When Bi2S2Se (R-3m, rhombohedral) is calculated with rVV10, the volume is 27.9 Å³/atom.

When BaSr3CaO5 (Cm, monoclinic) is calculated with DFT (r2SCAN), the highest zone-centre vibration of the computed cell is 434.8 cm⁻¹ and the energy of mixing from BaSr4O5 and BaCa4O5 in the C2/m structure is 11.63 meV/atom.

We ran DFT (PBEsol) on CdZn4SSe4 (I-4m2) and found that its elastic constant C13 is 53.96 GPa, its elastic constant C33 is 87.73 GPa, its elastic constant C44 is 34.61 GPa, its Poisson's ratio (Hill average) is 0.323, its longitudinal speed of sound in a polycrystal is 4.333 km/s and its transverse speed of sound in a polycrystal is 2.214 km/s.

When NbZr3CN3 (Pmm2, orthorhombic) is calculated with DFT (PBEsol), the lowest optical phonon at the zone centre (negative if imaginary) is 134.5 cm⁻¹, the electron-phonon coupling constant λ is 0.852 and the electrons' mean free path at 300 K is 3.926 nm.

When Ga5N3As2 (R3m) (+2% biaxial strain in the (10-10) plane) is calculated with hybrid DFT (HSE06), the energy relative to the unstrained cell is 9.566 meV/atom and the mean in-plane stress, positive in tension is 5.098 GPa.

When PbZn3SSe3 (Cm, monoclinic) is calculated with DFT (PBEsol), the lowest optical phonon at the zone centre (negative if imaginary) is 32.21 cm⁻¹, the mean electronic relative permittivity is 8.609 and the long-wavelength refractive index (mean over directions) is 2.934.

We ran PET-MAD-S 1.6 (machine-learned potential) on Li2HgSiSe2Te2 (Fmm2, orthorhombic) (+2.4% shear, axes [010] and [100]) and found that its lowest optical phonon at the zone centre (negative if imaginary) is 27.23 cm⁻¹.

We ran DFT (r2SCAN) on VNiSb (F-43m, cubic) (at a pressure of 2.5 GPa) and found that its volume is 16.5 Å³/atom.